{"formula": "zincblende ZnSe", "sg": "No. 216", "case": "Ge_Zn center, charge +2", "xc": "PBEsol", "distance from Ge to Se (the 4 nearest Se) [Å]": 2.42, "stretching force constant between Ge and Se (the 4 nearest Se) [eV/Å²]": 6.2}
{"formula": "In2O3(111) (bixbyite, Ia-3, fluorinated surface, 3.4 F/nm²)", "case": "reaction In* + 3 F* + N2H4(g) → In vacancy + InF3(N2H4)(g) at a top In atom (originally bonded to 3 O and 3 F), 1.78 nm² cell", "xc": "rev-vdW-DF2//r²SCAN+rVV10", "remark": "not checked against measurements", "overall reaction energy per atom removed [eV]": 4.09}
{"formula": "amorphous phase of In-Ga-Zn-O with 4:1:1 cation stoichiometry", "case": "In atom (bonded to 6 O; 3.32 Å from the defect) at an O vacancy with one H 4.1 Å away (charge -1; as H on metal; the missing O was bonded to 3 In and 1 Ga; the metals nearest to the vacant site are In at 1.6 Å, In at 1.7 Å, In at 2.5 Å, In at 3.3 Å and In at 3.4 Å)", "xc": "LAK on r²SCAN geometries", "remark": "such values missed their lab check, which had only other elements; a learned potential made the glass; it may ionize in a larger cell; metals trap two of the electrons, and in HSE06 such forms are almost never as stable as charge +1", "quadrupole coupling C_Q of ¹¹⁵In [MHz]": 273}
{"formula": "Al2SbAs", "sg": "No. 115", "case": "Fe_i center, an ordered alloy", "xc": "DD-RSH-CAM", "remark": "a lower state may be missing; this method missed its lab check on levels", "zero phonon line (hole capture at charge +1) [eV]": 0.80, "relaxation energy (hole capture at charge +1) [eV]": 0.17, "mean phonon energy (hole capture at charge +1) [meV]": 37, "lower bound on the Huang Rhys factor (hole capture at charge +1)": 4.7, "classical barrier to nonradiative capture (hole capture at charge +1) [eV]": 0.57, "emission peak if radiative (hole capture at charge +1) [eV]": 0.63}
{"formula": "fluorite CeO2", "case": "Ca_Ce center, with the pure elements as reservoirs", "xc": "HSE06", "remark": "a hybrid suits this metal reservoir poorly; not checked against measurements", "formation energy with Fermi level in mid gap [eV]": 5.57, "most stable charge with Fermi level in mid gap [e]": -2, "formation energy with Fermi level at valence band top (charge +2) [eV]": 4.91, "formation energy with Fermi level at valence band top (charge +1) [eV]": 5.29, "formation energy with Fermi level at valence band top (charge -2) [eV]": 9.20}
{"formula": "β-Si3N4(0001) with 6.0 NH2 and 6.0 NH per nm²", "case": "band of the symmetric C-H stretch of CH2 bonded to two C (one mode per cell) at the reacting site after the step N-H* + Si(nPr)(OMe)3 → N-Si(nPr)(OMe)2* + MeOH, 1.5 nm² cell", "xc": "rev-vdW-DF2", "remark": "the product may have lower forms", "mean length of the stretching bonds [Å]": 1.105}
{"formula": "W", "sg": "No. 229", "case": "random substitution of tungsten by iodine, 3.0 per 100 lattice sites", "xc": "PBEsol", "density [g/cm³]": 19.3, "volume change from the perfect crystal with as many sites (uncertain by 0.5 points or more) [%]": 1.0}
{"formula": "CH3/Si(111) at full coverage, one CH3 per surface Si atom", "case": "one impact of a neutral 50 eV Ar atom, incident along the normal, aimed at a point 0.1 Å from the highest Si atom, on a line that passes 0.96 Å from H 2.3 Å above the top and 0.99 Å from H 2.3 Å above the top, slab at 0 K, at the moment of the greatest force on the projectile", "xc": "PBEsol on r²SCAN geometries", "remark": "not checked against measurements; one trajectory, not a mean", "potential energy (relative to the slab at rest and the projectile far away) [eV]": 12.02}
{"formula": "monoclinic ZrO2", "sg": "P21/c", "case": "Os on Zr's site, charge -1, spin 1/2, about C1 symmetry, nucleus: Zr with 7 O at 2.04 to 2.29 Å, 3.34 Å from the atom with the most spin", "xc": "DD-PBE0 on HSE06 geometries", "remark": "hardly checked against measurements for such a metal; the isotropic part lacks core polarization", "axial ⁹¹Zr hyperfine coupling b (A∥ = a + 2b) [MHz]": -0.71}
{"formula": "gas-phase dissociative ionization e⁻ + SiMe2(NHtBu) → SiMe2 + NHtBu⁺ (rearranged) + 2 e⁻", "xc": "CCSD(T)//ωB97X-D3(BJ)", "remark": "not checked against measurements", "thermochemical threshold energy at 0 K [eV]": 8.21}
{"formula": "insertion reaction SiBr4 + GeH2 → GeH2BrSiBr3 in the gas phase", "xc": "ωB97M-V//ωB97X-D3(BJ)", "Eckart tunneling factor at the highest transition state (100 °C)": 1, "Eckart tunneling factor at the highest transition state (200 °C)": 1, "Eckart tunneling factor at the highest transition state (300 °C)": 1, "Eckart tunneling factor at the highest transition state (400 °C)": 1}
{"formula": "(01-12)-oriented intermetallic IrAl3 surface", "sg": "No. 194", "case": "Na3As-type structure, 16.0 Å slab, relaxed in the 1×1 cell, cut between atomic planes 0.89 Å apart, with Ir and Al outermost on both sides, for the Al atom 0.52 Å below the outermost atom", "xc": "r2SCAN", "outward displacement from the bulk site [Å]": 0.20, "lateral displacement from the bulk site [Å]": 0.16, "Bader charge [e]": 0.86, "shortest Al-Al distance [Å]": 2.676}
{"formula": "single interstitial Ni atom in a-Al2SiO5", "case": "charge +1, mean over cells' lowest sites", "xc": "r2SCAN", "remark": "a learned potential made the glass", "Bader charge of Ni [e]": 0.73, "net spin moment [μB]": 1}
{"formula": "CuBr (110) surface", "case": "reaction Cu(CO)* + CO(g) → Cu(CO)2* at a top Cu atom (originally bonded to 3 Br), 1.78 nm² cell", "xc": "r²SCAN+rVV10", "remark": "not checked against measurements; a state may be metastable; the whole slab distorted, so it may not be the real surface", "reaction energy of the ligand's uptake [eV]": -0.85}
{"formula": "uncovered Ge(100)-p(2×2) with buckled surface dimers", "case": "reaction InMe2* → InMe* + Me* (further dissociation; following InMe3 → InMe2* + Me*; the grafted In is bonded to two Ge of the surface), 1.28 nm² cell", "xc": "transition-state theory on RPBE//r²SCAN+rVV10", "remark": "not checked against measurements", "log10 of the rate constant of crossing the barrier in s⁻¹ (100 °C)": 7.9, "log10 of the rate constant of crossing the barrier in s⁻¹ (200 °C)": 8.9, "log10 of the rate constant of crossing the barrier in s⁻¹ (300 °C)": 9.5, "log10 of the rate constant of crossing the barrier in s⁻¹ (400 °C)": 10.0}
{"formula": "amorphous phase of In-Ga-Zn-O with 2:1:3 cation stoichiometry", "case": "Zn atom (neighbours O at 1.84, 1.85 and 1.96 Å; nearest metal In at 3.03 Å; 2.2 Å from the defect) at an O vacancy (charge +2; the missing O was bonded to 1 Ga and 3 Zn; nearest metals Zn at 2.2 Å, Ga at 2.2 Å, Zn at 2.2 Å, Zn at 2.6 Å and Ga at 3.2 Å)", "xc": "LAK ΔSCF on r²SCAN geometries", "remark": "not checked against measurements; a learned potential made the glass; includes a lasting rearrangement of the glass; without the cell's charged background, about 0.2 eV higher per unit of positive charge", "core-level Zn 2p binding-energy shift (relative to its element's mean in the defect-free film) [eV]": 0.49}
{"formula": "N on O's site with added F near the interface of amorphous SiO2 on amorphous InGaZnO4", "case": "3.0 Å into the amorphous InGaZnO4 from interface 1", "xc": "HSE06", "remark": "one site in one model; its depth differs with its charge", "net spin moment (charge state +3) [μB]": 1, "largest Hirshfeld spin of one atom, on N (charge state +3) [μB]": 0.57}
{"formula": "ZrSiO4", "sg": "No. 141", "case": "F_O–N_O center, charge +1, spin 1/2, about Cs symmetry, nucleus: Zr with 6 O at 2.07 to 2.25 Å, 1 N at 2.22 Å and 1 F at 2.61 Å, 2.22 Å from the atom with the most spin", "xc": "HSE06", "remark": "the isotropic part is numerically unsure by about 3 MHz; the isotropic part lacks core polarization", "isotropic ⁹¹Zr hyperfine coupling a [MHz]": 14.4}
{"formula": "the aqueous oxidation of the Si-Ge bond of Si(OH)2-Ge on an edge of a ten-atom cage cut from silicon and capped with H, as on a (100) face, with Si elsewhere (a cluster model of SiGe) by peracetic acid", "case": "3 further explicit waters, etchant at 1 mol/L, multistep oxidation", "xc": "LC-ωPBE-D3(BJ)/SMD//B3LYP-D4", "remark": "this method missed its lab check", "Gibbs energy of the reactant complex relative to the separated reactants (25 °C) [kJ/mol]": 8.6, "Gibbs energy of the first transition state relative to the separated reactants (Si-O forms and H transfer, 25 °C) [kJ/mol]": 72.9, "Gibbs energy of the intermediate relative to the separated reactants (adduct, 25 °C) [kJ/mol]": 73.5, "Gibbs energy of the second transition state relative to the separated reactants (Ge-O forms, Si-Ge breaks and O-O breaks, 25 °C) [kJ/mol]": 85.7, "Gibbs energy of the product complex relative to the separated reactants (25 °C) [kJ/mol]": -434.4}
{"formula": "complex formation equilibrium C6H6O + [TiO(H2O)5]²⁺ ⇌ [Ti(C6H5O)(OH)(H2O)4]²⁺ + H2O in aqueous medium", "case": "ligand, in any protonation state: phenolate", "xc": "PBE0-D3(BJ)/SMD//B3LYP-D4 with 12 explicit outer waters", "remark": "not checked against measurements, and ωB97M-V/SMD's mean absolute error on binding constants is 2.5 log units", "log10 of the equilibrium constant at 25 °C": 2.9}
{"formula": "2H-MoS2", "sg": "No. 194", "case": "V_Mo–H_i center, 2H polytype, at the measured lattice, charge -3, Cs symmetry, local vibrational mode: the 2nd highest of 3, a bend or wag of H across its bond to S", "xc": "r2SCAN", "remark": "the structure may be metastable in r2SCAN", "isotope shift of the harmonic wavenumber (D in place of the defect's H) [cm-1]": -188.8, "harmonic H/D wavenumber ratio (D in place of the defect's H)": 1.379, "isotope shift of the harmonic wavenumber (³⁴S in place of ³²S at an S 1.35 Å from the defect's H) [cm-1]": -0.7}
{"formula": "SiHCl3* → SiCl3* + H* on N-precovered, Si-terminated Mo3Si(110) (11.8 N/nm²)", "case": "1.35 nm² cell", "xc": "harmonic transition-state theory on RPBE//rev-vdW-DF2", "remark": "the layer has a lower arrangement that the search missed; the surface itself rearranges; counts from the reactant's rearranged layer; may include a further rebuilding of the surface", "log10 of the reaction probability per collision from the gas (300 °C, if the layer doesn't block it)": -11.0}
{"formula": "wurtzite AlN", "case": "C_N–Hf_Al center, charge +1, spin 1/2, about C3v symmetry, nucleus: Al with 4 N at 1.88 to 1.95 Å, 7.05 Å from the atom with the most spin", "xc": "HSE06", "remark": "the isotropic part lacks core polarization", "principal ²⁷Al hyperfine value (smallest in size) [MHz]": 0.06, "principal ²⁷Al hyperfine value (middle in size) [MHz]": 0.06, "principal ²⁷Al hyperfine value (largest in size) [MHz]": 0.96}
{"formula": "alpha-quartz SiO2", "sg": "P3221", "case": "Ge on Si's site next to interstitial F, in its lowest form at each charge", "xc": "r2SCAN", "remark": "not checked against measurements", "lowest principal value of the elastic dipole (positive if it expands the crystal) (charge -1, Fermi level at the valence band top) [eV]": 0.5, "middle principal value of the elastic dipole (positive if it expands the crystal) (charge -1, Fermi level at the valence band top) [eV]": 5.6, "highest principal value of the elastic dipole (positive if it expands the crystal) (charge -1, Fermi level at the valence band top) [eV]": 9.4}